First-principles data

Compound; Symmetry; Functional; Result; lab value
AgInSeS; I2_12_12_1, #24; r2SCAN; formation energy -0.55 eV atom⁻¹; -
Ba3SiO; Pnma, #62; r2SCAN, quasi-harmonic to first order; "mean linear thermal expansion coefficient at 300 K from r2SCAN 14.0 ppm/°C; r²SCAN mean coefficient of linear thermal expansion (CLTE) between 300 and 1000 K 14.5 ppm/°C; thermodynamic Gruneisen parameter γth at T = 300 K from the r2SCAN meta-GGA 1.31; r2SCAN thermal pressure coefficient at 300 K 1.68 MPa/K"; -
Y3Ni4Ga4; I-43m, #217; r2SCAN, quasi-harmonic to first order; "mean linear thermal expansion coefficient at 300 K from r2SCAN 11.25 ppm/°C; r²SCAN mean coefficient of linear thermal expansion (CLTE) between 300 and 1000 K 11.8 ppm/°C; thermodynamic Gruneisen parameter γth at T = 300 K from the r2SCAN meta-GGA 1.61; r2SCAN thermal pressure coefficient at 300 K 3.64 MPa/K"; -
alpha-Y2Si2O7; P-1, #2; r2SCAN; incompressibility 137 GPa; Y2Si2O7 (γ, P21/c): bulk modulus 112 GPa (ceramic)
pyrite-type MgSe2; -; AMSET without the carriers' screening of phonons (r2SCAN's bands fitted to HSE06's, with spin-orbit coupling); "relative contribution of polar optical phonons to hole scattering in the pure crystal at 600 K 96 %; ratio of the maximum p-type power factor along the best axis to the worst-axis power factor at the same carrier concentration (AMSET, 600 K) 1.0; p-type PF_max (AMSET, best axis, 600 K) 19.9 μW/(cm K²); electrical conductivity σ computed with AMSET for 10¹⁹ cm⁻³ hole doping at 600 K 15 S/cm; hole drift mobility μ computed using AMSET at a carrier density of 10¹⁹ cm⁻³ and 600 K 10 cm² V⁻¹ s⁻¹"; -
(110) chalcopyrite-type ZnSnP2 surface; -; r2SCAN; surface energy γ 0.83 J/m^2; -
TiGeSi; C2/c, #15; r2SCAN; calculated electronic band gap 0.00 eV; -
AuSi; Cmcm; r2SCAN+rVV10; volume 20.7 Å^3/atom; -